{"compound": "Ca2ZnSnO5", "space_group": "No. 36", "system": "at a temperature of 600 K", "method": "r²SCAN", "median phonon mean free path for heat conduction [nm]": 3.9, "v_median of heat-carrying phonons [km s⁻¹]": 2.7, "median phonon lifetime (heat-carrying modes) [ps]": 1.5}
{"compound": "CaCd2P2", "space_group": "No. 164", "system": "at a temperature of 300 K", "method": "r²SCAN", "median phonon mean free path for heat conduction [nm]": 62, "v_median of heat-carrying phonons [km s⁻¹]": 2.6, "median phonon lifetime (heat-carrying modes) [ps]": 21}
{"compound": "Ce3Cu3Sb4", "space_group": "I-43d", "system": "at 300 K", "method": "r²SCAN", "median phonon mean free path for heat conduction [nm]": 29, "v_median of heat-carrying phonons [km s⁻¹]": 2.3, "median phonon lifetime (heat-carrying modes) [ps]": 11}
{"compound": "SrMg2V2O8", "space_group": "No. 110", "system": "at a temperature of 300 K", "method": "r²SCAN", "median phonon mean free path for heat conduction [nm]": 9.8, "v_median of heat-carrying phonons [km s⁻¹]": 2.4, "median phonon lifetime (heat-carrying modes) [ps]": 4.1}
{"compound": "hexagonal antiperovskite Ba3BiN", "system": "at a temperature of 300 K", "method": "r²SCAN+rVV10", "median phonon mean free path for heat conduction [nm]": 8.8, "v_median of heat-carrying phonons [km s⁻¹]": 1.8, "median phonon lifetime (heat-carrying modes) [ps]": 5.9}
{"compound": "Cs2Te5", "space_group": "No. 63", "system": "at a temperature of 300 K", "method": "r²SCAN+rVV10", "median phonon mean free path for heat conduction [nm]": 9.7, "v_median of heat-carrying phonons [km s⁻¹]": 1.2, "median phonon lifetime (heat-carrying modes) [ps]": 6.7}
{"compound": "MnZrS3", "space_group": "P21/m", "system": "at 300 K", "method": "r²SCAN", "median phonon mean free path for heat conduction [nm]": 27, "v_median of heat-carrying phonons [km s⁻¹]": 3.0, "median phonon lifetime (heat-carrying modes) [ps]": 8.1}
{"compound": "InGaS3", "space_group": "No. 169", "system": "at a temperature of 300 K", "method": "r²SCAN", "median phonon mean free path for heat conduction [nm]": 120, "v_median of heat-carrying phonons [km s⁻¹]": 2.0, "median phonon lifetime (heat-carrying modes) [ps]": 57}
{"compound": "Mg2GaSbO6", "space_group": "No. 146", "system": "at a temperature of 600 K", "method": "r²SCAN", "median phonon mean free path for heat conduction [nm]": 27, "v_median of heat-carrying phonons [km s⁻¹]": 4.1, "median phonon lifetime (heat-carrying modes) [ps]": 5.8}
{"compound": "Cu2CdSiSe4", "space_group": "No. 121", "system": "at a temperature of 300 K", "method": "r²SCAN", "median phonon mean free path for heat conduction [nm]": 130, "v_median of heat-carrying phonons [km s⁻¹]": 2.2, "median phonon lifetime (heat-carrying modes) [ps]": 49}
{"compound": "Si2Se", "space_group": "No. 63", "system": "at a temperature of 300 K", "method": "r²SCAN+rVV10", "median phonon mean free path for heat conduction [nm]": 51, "v_median of heat-carrying phonons [km s⁻¹]": 3.0, "median phonon lifetime (heat-carrying modes) [ps]": 16}
{"compound": "CaZrO3", "space_group": "No. 63", "system": "at a temperature of 600 K", "method": "r²SCAN", "median phonon mean free path for heat conduction [nm]": 4.2, "v_median of heat-carrying phonons [km s⁻¹]": 3.7, "median phonon lifetime (heat-carrying modes) [ps]": 1.0}